[r2SCAN-D4/SMD//B3LYP-D4 with no outer waters and a literature proton hydration energy] aqueous acid–base equilibrium [Ag(C2H3O2)(H2O)2] ⇌ [Ag(C2H3O2)(OH)]⁻ + H⁺ + H2O, ligand, in any protonation state: acetate (remark: the same calculation in ωB97M-V/SMD missed its lab check; the method's mean absolute error on like measurements is 4.0 log units): pKa at 25 °C = 9.2